Simulation summary

I2* → 2 I* on the Si-terminated (10-12) surface of NbSi2 was studied in optB88-vdW//rev-vdW-DF2 (remark: the same calculation in rev-vdW-DF2 missed its lab check; the saddle is mainly another motion than the bond's breaking), where its forward activation barrier from the adsorbed reactant equals 0.02 eV and its transition-state energy referenced to the vapour-phase reactant equals -0.74 eV.
Within rev-vdW-DF2, the loss of one O atom from adsorbed MoOF2 to the Mo(321) surface, leaving MoF2* and O* (remark: this method missed its lab check) is found to have a forward activation barrier from the adsorbed reactant of 0.53 eV.
the reaction CH2CH2I* → CH2CHI* + H* on Ir(111) was studied in RPBE//rev-vdW-DF2, where its forward activation barrier from the adsorbed reactant equals 1.35 eV.
Within RPBE//rev-vdW-DF2, the reaction CH2CHC(O)CHCCHC* → CH2CHCO* + CHCCHC* on Rh(111) is found to have a forward activation barrier from the adsorbed reactant of 1.10 eV.
Within r²SCAN+rVV10//rev-vdW-DF2, CHCCHCHCC* → CHCCH* + CHCC* on Si-terminated IrSi(011) (b < a < c) (remark: the same calculation in rev-vdW-DF2 missed its lab check) is found to have a forward activation barrier from the adsorbed reactant of 2.04 eV.
AlCl2I(ads) → AlCl2(ads) + I(ads) on Al-terminated γ-TiAl(110) was studied in RPBE//rev-vdW-DF2 (remark: the saddle is mainly another motion than the bond's breaking), where its forward activation barrier from the adsorbed reactant equals 0.09 eV and its transition-state energy referenced to the vapour-phase reactant equals -1.16 eV.
Ru(CH3)F4* → RuF4* + CH3* on Ru(0001) was studied in RPBE//rev-vdW-DF2 (remark: further bonds break past the saddle), where its forward activation barrier from the adsorbed reactant equals 0.36 eV.
the reaction Ru(acac)3* → Ru(CH3C(O)CC(CH3)O)(acac)2* + H* on Ru/Si-terminated CsCl-type RuSi(110) (acac: acetylacetonate) was studied in rev-vdW-DF2 (remark: this method missed its lab check; the barrier may be too low, as DFT didn't follow the whole path), where its forward activation barrier from the adsorbed reactant equals 0.84 eV and its transition-state energy referenced to the vapour-phase reactant equals -0.41 eV.
MoOBr4* → MoOBr3* + Br* on the Si-terminated (10-11) surface of hexagonal MoSi2 was studied in r²SCAN+rVV10//rev-vdW-DF2 (remark: the same calculation in rev-vdW-DF2 missed its lab check; the surface itself rearranges), where its forward activation barrier from the adsorbed reactant equals 0.17 eV and its transition-state energy referenced to the vapour-phase reactant equals -3.87 eV.
the reaction Ni(CH2CHCH2)(Cp)* → Ni(CH2CHCH)(Cp)* + H* on Si-terminated NiSi2(111) was studied in rev-vdW-DF2 (remark: this method missed its lab check), where its forward activation barrier from the adsorbed reactant equals 1.29 eV and its transition-state energy referenced to the vapour-phase reactant equals -0.43 eV.
surface decomposition of CH3CH(CH3)NH* to CH3CH(CH3)N* + H* on the Si termination of CoSi2(111) was studied in rev-vdW-DF2 (remark: this method missed its lab check), where its forward activation barrier from the adsorbed reactant equals 1.49 eV.
Within RPBE//rev-vdW-DF2, surface decomposition of AlH3Cl* to AlH2Cl* + H* on the Al termination of Al3Ti(110) (remark: the saddle is mainly another motion than the bond's breaking) is found to have a forward activation barrier from the adsorbed reactant of 0.23 eV.